Within PBEsol on r2SCAN geometries, vacancy-assisted Ti migration in RuAl (space group Pm-3m) (Ti substituting for Ru together with an Ru vacancy as the initial state, whose lowest-energy solute-vacancy complex places Ti on an Al site) (remark: not checked against measurements; an upper bound; activation energies built on it missed their lab check) is found to have a migration barrier (in all three dimensions) of 2.60 eV and a top of the highest hop in which the guest moves (above the lowest guest-vacancy pair) of 1.80 eV.
Vacancy-assisted Zr migration in Ru2Al3 (space group I4/mmm) (Zr substituting for Ru together with an Ru vacancy as the initial state, whose lowest-energy solute-vacancy complex places Zr on an Al site) was studied in r2SCAN meta-GGA (remark: not checked against measurements; activation energies built on it missed their lab check), where its migration barrier (within the (001) plane) equals 3.04 eV, its upper bound on the migration barrier (in all three dimensions) equals 6.86 eV and its top of the highest hop in which the guest moves (above the lowest guest-vacancy pair) equals 3.04 eV.
Within r2SCAN meta-GGA, vacancy-assisted Li migration in TiSi2 (space group Cmcm) (replacing silicon, paired with a silicon vacancy, with a < c < b) (remark: not checked against measurements; activation energies built on it missed their lab check) is found to have a migration barrier (along [100]) of 0.81 eV, a upper bound on the migration barrier (within the (010) plane) of 0.85 eV, a upper bound on the migration barrier (in all three dimensions) of 1.89 eV and a top of the highest hop in which the guest moves (above the lowest guest-vacancy pair) of 0.30 eV.
Vacancy-assisted Au migration in Os (space group P6_3/mmc) (on the Os sublattice, in a pair with one Os vacancy) was studied in optB86b-vdW on r2SCAN geometries (remark: not checked against measurements), where its migration barrier (within the (001) plane) equals 3.09 eV, its upper bound on the migration barrier (in all three dimensions) equals 3.28 eV, its top of the highest hop in which the guest moves (above the lowest guest-vacancy pair) equals 1.75 eV and its solute-vacancy binding energy (positive if they attract) equals 0.61 eV.
Within GGA-PBEsol, diffusion of the pair of substitutional P and a vacancy on Co sites in bulk fluorite CoSi2 (remark: not checked against measurements; a path might leave an antisite behind) is found to have a migration barrier of 2.21 eV.
Within optB86b-vdW on r2SCAN geometries, vacancy-assisted vanadium migration in IrAl (space group Pm-3m) (on the Al sublattice, in a pair with one Al vacancy) (remark: not checked against measurements; activation energies built on it missed their lab check) is found to have a migration barrier (in all three dimensions) of 3.17 eV and a top of the highest hop in which the guest moves (above the lowest guest-vacancy pair) of 3.17 eV.
Fe hopping between interstitial positions in cubic Y2O3 (path: the lowest for long-range travel, charge 0) was studied in HSE06 hybrid DFT (remark: not checked against measurements), where its migration barrier equals 0.94 eV.
Within r2SCAN meta-GGA, Ge hopping between interstitial positions in zircon-type ZrSiO4 (path: the lowest for long-range travel along one line, charge +4) (remark: depends on the cell's size; not checked against measurements) is found to have a migration barrier of 1.18 eV.
Be migration by the interstitial mechanism in Nb (space group Im-3m) was studied in RPBE on r2SCAN geometries (remark: not checked against measurements; activation energies built on it missed their lab check), where its migration barrier (in all three dimensions) equals 0.25 eV.
Within optB86b-vdW on r2SCAN geometries, vacancy-assisted Mn migration in ZrB2 (space group P6/mmm) (on the Zr sublattice, in a pair with one Zr vacancy) (remark: not checked against measurements; activation energies built on it missed their lab check) is found to have a migration barrier (within the (001) plane) of 4.89 eV and a top of the highest hop in which the guest moves (above the lowest guest-vacancy pair) of 2.41 eV.
Within r2SCAN meta-GGA, diffusion of the interstitial O along the (101)[010] symmetric tilt grain boundary in θ-CuAl2 (remark: not checked against measurements; a lower structure of the clean boundary exists) is found to have a migration barrier (along [010]) of 2.22 eV, a migration barrier (along [-101]) of 2.22 eV, a migration barrier in the easiest direction minus the bulk's of 0.86 eV and a migration barrier in the easiest direction minus the bulk's, plus the segregation energy of 0.32 eV.
Within RPBE on r2SCAN geometries, vacancy-assisted Sn migration in Zr (space group P6_3/mmc) (on the Zr sublattice, in a pair with one Zr vacancy) (remark: not checked against measurements) is found to have a migration barrier (within the (001) plane) of 0.83 eV, a upper bound on the migration barrier (in all three dimensions) of 1.00 eV, a top of the highest hop in which the guest moves (above the lowest guest-vacancy pair) of 0.83 eV and a solute-vacancy binding energy (positive if they attract) of 0.10 eV.
Si hopping between interstitial positions in rhombohedral LaAlO3 (space group R-3c) (path: the lowest for long-range travel, charge 0) was studied in HSE06 hybrid DFT (remark: depends on the cell's size; not checked against measurements), where its migration barrier equals 1.53 eV.
Be migration by the vacancy mechanism in TiB2 (space group P6/mmm) (on Ti's site, paired with a vacancy of Ti) was studied in r2SCAN meta-GGA (remark: not checked against measurements; activation energies built on it missed their lab check), where its migration barrier (within the (001) plane) equals 4.79 eV, its upper bound on the migration barrier (in all three dimensions) equals 8.68 eV and its top of the highest hop in which the guest moves (above the lowest guest-vacancy pair) equals 4.79 eV.
Cd hopping between interstitial positions in TaN (space group P-6m2) was studied in optB86b-vdW on r2SCAN geometries (remark: not checked against measurements; a lower, disordered structure isn't counted), where its migration barrier (within the (001) plane) equals 2.21 eV, its upper bound on the migration barrier (in all three dimensions) equals 3.78 eV and its solution energy at the highest saddle (against bulk Cd) equals 17.26 eV.
Within GGA-PBEsol, diffusion of the interstitial Cu along the Σ7 (321)[-111] symmetric tilt grain boundary in rock-salt TiN (remark: not checked against measurements; a path might leave an antisite behind; may depend on the cell's width) is found to have a migration barrier (along [1-45]) of 4.63 eV, a migration barrier in the easiest direction minus the bulk's of 1.52 eV and a migration barrier in the easiest direction minus the bulk's, plus the segregation energy of -4.48 eV.